gaseous RuF(CO)⁻, triplet, anion of: carbonylfluororuthenium by ωB97M-V//ωB97X-D3(BJ) (remark: the singlet is spin-contaminated, so the true gap is probably about twice this) → electronic energy of the singlet relative to the triplet 0.31 eV
gaseous RhF, name: rhodium monofluoride by r2SCAN-D4//ωB97X-D3(BJ) (remark: the singlet is spin-contaminated, so the true gap may differ much; an electronic state is unsure) → electronic energy of the singlet relative to the triplet 0.29 eV
gaseous RuH(PF3)⁻, triplet, anion of: hydrido(trifluorophosphine)ruthenium by PBE0-D3(BJ)//ωB97X-D3(BJ) (remark: the singlet is spin-contaminated, so the true gap is probably about twice this) → electronic energy of the singlet relative to the triplet 0.19 eV
gaseous Nb(OEt)2⁻, triplet, anion of: diethoxoniobium by ωB97M-V//ωB97X-D3(BJ) (remark: the singlet is spin-contaminated, so the true gap is probably about twice this) → electronic energy of the singlet relative to the triplet 0.38 eV